When an In atom (bonded to 4 O at 1.99 to 2.14 Å) in low-density amorphous structure of InGaZnO4 at 4.75 grams per cubic centimetre (quenched structure 7, no defects) is calculated with HSE06 on r2SCAN geometries (remark: such values missed their lab check, which had only other elements; a learned potential made the glass), the nuclear quadrupole interaction constant C_Q(¹¹⁵In) is -375 MHz.